DFT results

Crystal & Symmetry & System & Method & Result \\
\hline
Ti4Zn2AlGa5 & Cm & - & PET-OMAD-S (machine-learned potential) & atomic volume 15.0 A^3/atom \\
Be2HgZnSeTe3 & Pmm2 & - & DFT-PBEsol & effective mass of electrons 0.18 m_e \\
Ge5Si(010) slab & P21/m & 6.0-Å-thick slab passivated with hydrogen & DFT-HSE06 & slab thickness between the outermost non-H nuclei 3.958 Å; closest contact distance among atoms other than hydrogen 2.388 Å \\
Ba2TiNbO6 & Fm-3m & neutral Ba interstitial, 30-atom cell, from the pure elements & r²SCAN+rVV10+SOC & energy of formation 10.88 eV \\